Within PET-MAD-S 1.6 (machine-learned potential), the (100) surface of AsCuPd$_{6}$ [I4/mmm] (6.1 Å film) is found to have a surface energy per unit area of 1.4 J m⁻².